Simulation summary

DFT (PBEsol) predicts that Zr3Sn3N8 [R-3m] has a mean atomic volume of 13.3 Å3/atom.
DFT (PBE) predicts that ordered LiTa0.5Nb0.5O3 [R-3] has a mean atomic volume of 10.8 Å3/atom.